Simulation summary

crystal & space group & system & theory & remark & net unpaired spin inside the atomic Voronoi polyhedron [electrons] & integrated s spin density inside the atomic PAW sphere [electrons] & spin-up minus spin-down p occupation in the atom's PAW sphere [electrons] & d-orbital spin population in the atom's PAW sphere [electrons] \\
\hline
diamond cubic Si & Fd-3m & Au on Si's site next to Se on Si's site, charge +1, spin 1, about C3v symmetry, nucleus: Si with 4 Si at 2.35 to 2.36 Å, 7.71 Å from the atom with the most spin, mean of 6 alike & DFT-HSE06 & the ground state is unsure & 0.015 & 0.001 & 0.006 & 0.001 \\